DFT results

Experiment gives RbHS (R-3m) a formation enthalpy of -268.2 kJ/mol (298 K).
Q: What does HSE give for rubidium bisulfide (RbHS) (P2$_{1}$/m, #11)?
A: The energy of formation is -0.8 eV per atom.

Q: What does HSE give for Cd$_{2}$HgS$_{2}$Te (I$\bar{4}$m2, #119)?
A: The energy of formation is -0.5 eV per atom.

Task: estimate the r²SCAN result for Ga$_{7}$N$_{2}$P$_{5}$ (I$\bar{4}$m2, #119).
Answer: energy of formation -0.4 eV per atom

Task: estimate the rev-vdW-DF2 result for an ultrathin sheet of TaS$_{2}$H (R3m, #160) (1 layer thick).
Answer: energy of formation -0.9 eV per atom

Q: What does LDA give for SnGeSSe$_{3}$ (P3m1, #156) (remark: doubtful: it includes the strain energy of another functional's geometry)?
A: The energy of formation is -0.3 eV per atom.

Task: estimate the PET-MAD-S 1.6+D3(BJ) (machine-learned potential) result for RbKMg6Cd2P6 (Fmm2).
Answer: energy of formation -0.7 eV per atom

In the lab, Bi2Se2Te (R-3m) shows a formation enthalpy of -128 kJ/mol, or -0.265 eV/atom.
Q: What does r²SCAN+D3(BJ) give for Bi$_{2}$Se$_{2}$Te (R3m, #160)?
A: The energy of formation is -0.4 eV per atom.

Q: What does WC give for Y4Si3Ge3 (Cm) (remark: doubtful: it includes the strain energy of another functional's geometry)?
A: The energy of formation is -0.8 eV per atom.

Q: What does r²SCAN give for Ca$_{6}$Cu$_{2}$Au (P$\bar{3}$1m, #162)?
A: The energy of formation is -0.2 eV per atom.

Q: What does HSE give for Ag$_{2}$Al (P4/nmm, #129) (remark: doubtful: it includes the strain energy of another functional's geometry)?
A: The energy of formation is 0.0 eV per atom.

Task: estimate the PBEsol+D3(BJ) result for an ultrathin sheet of In$_{3}$Ga$_{3}$SeTe$_{5}$ (Cm, #8) (1 layer thick) (remark: doubtful: it includes the strain energy of another functional's geometry).
Answer: energy of formation -0.1 eV per atom

Q: What does r²SCAN give for Sr$_{3}$CaPd$_{2}$Ni$_{2}$As$_{8}$ (Cm, #8)?
A: The energy of formation is -0.8 eV per atom.

Task: estimate the r²SCAN result for ZrCuGa (F$\bar{4}$3m, #216).
Answer: energy of formation -0.5 eV per atom

Task: estimate the vdW-DF-cx result for Ga$_{2}$AlN$_{2}$As (Imm2, #44) (remark: doubtful: it includes the strain energy of another functional's geometry).
Answer: energy of formation -0.5 eV per atom

Experiment gives KCN (Fm-3m) a formation enthalpy of -113 kJ/mol (298 K).
Task: estimate the GGA-PBEsol result for potassium cyanide (KCN) (Pmmn, #59).
Answer: energy of formation -0.2 eV per atom

Task: estimate the PET-OMAD-S (machine-learned potential) result for InGa2AlN2P2 (Pm).
Answer: energy of formation -0.3 eV per atom

Task: estimate the MACE-MPA-0+D3(BJ) (machine-learned potential) result for ScAgTe2O8 (Cmmm).
Answer: energy of formation -1.5 eV per atom

Task: estimate the PET-OMat-S (machine-learned potential) result for Ti$_{5}$Ru$_{4}$Zn (P4/mmm, #123).
Answer: energy of formation -0.6 eV per atom

Task: estimate the SevenNet-l3i5 (machine-learned potential) result for V$_{2}$CrRh$_{5}$ (Amm2, #38) (remark: not the ground state).
Answer: energy of formation -0.3 eV per atom

Task: estimate the r²SCAN+D3(BJ)-ATM result for Ti$_{3}$B$_{3}$N (Cmcm, #63).
Answer: energy of formation -1.3 eV per atom

Q: What does HSE give for PbSbO$_{2}$I (Cmcm, #63)?
A: The energy of formation is -1.1 eV per atom.

Q: What does GGA-PBEsol give for Zr$_{3}$TiB$_{2}$ (Cm, #8)?
A: The energy of formation is -0.5 eV per atom.

Task: estimate the GGA-PBEsol result for Pd$_{6}$CuAs (I4/mmm, #139).
Answer: energy of formation -0.2 eV per atom

Q: What does HSE give for InGaAs2 (P-4m2)?
A: The energy of formation is -0.4 eV per atom.

Task: estimate the HSE result for Ir2RhCo3 (P3m1) (remark: doubtful: it includes the strain energy of another functional's geometry).
Answer: energy of formation 0.0 eV per atom

Q: What does HSE06+D3(BJ) give for a sheet of ZrSnS2Te2 (Pm) (1 layer) (remark: doubtful: it includes the strain energy of another functional's geometry)?
A: The energy of formation is -0.7 eV per atom.

Q: What does GGA-PBEsol give for Nb$_{4}$NiAs (P4/mcc, #124)?
A: The energy of formation is -0.3 eV per atom.

Task: estimate the r²SCAN+SOC result for CdSbSe$_{2}$I (C2/m, #12) (remark: doubtful: it includes the strain energy of another functional's geometry).
Answer: energy of formation -0.5 eV per atom

Task: estimate the GGA-PBEsol result for SrPt2Zn4 (P42/mnm).
Answer: energy of formation -0.5 eV per atom

Task: estimate the r²SCAN+rVV10 result for an ultrathin sheet of TiSn$_{4}$S$_{5}$Se$_{5}$ (Cm, #8) (1 layer thick).
Answer: energy of formation -0.6 eV per atom

Task: estimate the PET-MAD-S 1.6 (machine-learned potential) result for In3Al3S2Te4 (Cm) (remark: doubtful: it includes the strain energy of another functional's geometry).
Answer: energy of formation -0.6 eV per atom

Q: What does OFR2 give for BeZn$_{2}$Hg$_{2}$Te$_{5}$ (P1, #1) (remark: doubtful: it includes the strain energy of another functional's geometry)?
A: The energy of formation is -0.3 eV per atom.